First-principles data

[scalar-relativistic PBE0] pair of neutral Mg and Lu atoms in vacuum, lowest state identified, spin-unrestricted SCF (remark: unlike r2SCAN's): net number of unpaired spins (2 Å apart) = 3, net number of unpaired spins (2.2 Å apart) = 3